Calculated properties

Formula; Case; Functional; Remark; ¹⁷O quadrupolar coupling constant C_Q [MHz]
low-density amorphous InGaZnO4 (5.53 g/cm³); "O atom (bonded to 2 Ga and 1 Zn; 2.66 Å from the defect) at an O vacancy (charge 0; the missing O was bonded to 2 Ga and 2 Zn; nearest metals Ga at 1.2 Å, Zn at 1.8 Å, Zn at 1.9 Å, Ga at 2.6 Å and Ga at 2.9 Å)"; LAK on r²SCAN geometries; "such values missed their lab check; a learned potential made the glass"; 4.68